First-principles data

The etch step (*Ge)(*Si)(*SiCl)GeCl + HCl(g) → (*Si)(*SiCl)GeCl2 + *GeH (HCl breaking the Ge-Ge back bond) on Si₀.₅Ge₀.₅(100)(2×1) with two Cl per dimer (one on each atom) (at the Ge that starts bonded to Cl at 2.16, Si at 2.40, Si at 2.47 and Ge at 2.44 Å, whose 2.44 Å bond breaks, 1.22 nm² cell) was studied in rev-vdW-DF2//r2SCAN+rVV10 (remark: not checked against measurements; one random arrangement of the alloy), where its pre-reaction adsorption energy (negative = favorable) equals -0.15 eV and its ΔE_rxn from isolated reactants to product equals 0.54 eV.

The reaction PH3(g) + H* → PH2* + H2(g) (exchange with a surface group; the two bonds swap partners) at a surface Si atom on hydrogen-terminated Si(001)-2×1 surface with one carbon atom just beneath the reaction site (lateral cell area of 2.36 nm²) was studied in ωB97M-V//r2SCAN+rVV10 with a CCSD(T) cluster correction (remark: not checked against measurements), where its adsorption energy prior to reaction, negative for binding equals -0.25 eV, its reaction energy after desorption of the gaseous product, relative to the separated reactants equals -0.21 eV, its reaction energy to the adsorbed product state, referenced to the separated reactants, before desorption equals -0.25 eV and its product desorption energy equals 0.04 eV.

Within HSE06-D3(BJ)//r2SCAN+rVV10 with a CCSD(T) cluster correction, the etch step (*O)2SiF2 + MeOH(g) → (*O)SiF2(OCH3) + *OH (MeOH breaking the Si-O back bond; once the site has reacted with 1 HF) on α-cristobalite SiO₂(101) at a single-silanol coverage of 4.9 groups/nm² (1.63 nm² slab model) (remark: not checked against measurements) is found to have a pre-reaction adsorption energy (negative = favorable) of -0.78 eV and a ΔE_rxn from isolated reactants to product of -0.02 eV.

The reaction GeH3SiH3(g) → GeH2SiH3* + H* (dissociative adsorption) at two neighbouring rebonded atoms at a step's foot (bare Si and bare Si) on otherwise H-passivated Si(001)-2×1 surface with rebonded SB steps (lateral cell area of 4.73 nm²) was studied in RPBE//r2SCAN+rVV10 (remark: not checked against measurements), where its adsorption energy prior to reaction, negative for binding equals 0.06 eV and its energy of reaction, from isolated reactants to product equals -2.13 eV.